Compound; System; Theory; Remark; ²H quadrupole coupling constant C_Q [MHz]; Asymmetry parameter of the nuclear quadrupole interaction
amorphous Ga-Zn oxide (Ga:Zn = 1:1); "H atom (neighbours Zn at 1.63 Å (which has 4 O), Zn at 1.77 Å (4 O); nearest O at 2.60 and 2.61 Å) at an O vacancy with one H 2.5 Å away (charge -1; as H on metal; the missing O was bonded to 1 Ga and 2 Zn; the metals nearest to the vacant site are Ga at 1.6 Å, Zn at 1.7 Å, Zn at 2.2 Å, Ga at 2.9 Å and Ga at 3.3 Å)"; r2SCAN; "such values missed their lab check, which had only other elements; a learned potential made the glass; metals trap two of the electrons"; 0.070; 0.23
InGaZnO4 in the amorphous state; "H atom (neighbours Zn at 1.68 Å (which has 3 O), In at 1.99 Å (4 O); nearest O at 2.80 and 2.90 Å) at an O vacancy holding one H (charge -1; as H on metal; the missing O was bonded to 3 In and 1 Zn; nearest metals In at 1.7 Å, Zn at 1.7 Å, In at 2.1 Å, In at 2.5 Å and Ga at 3.6 Å)"; LAK on r²SCAN geometries; "such values missed their lab check, which had only other elements; a learned potential made the glass; it may ionize in a larger cell; metals trap two of the electrons, and in HSE06 such forms are almost never as stable as charge +1"; 0.047; 0.53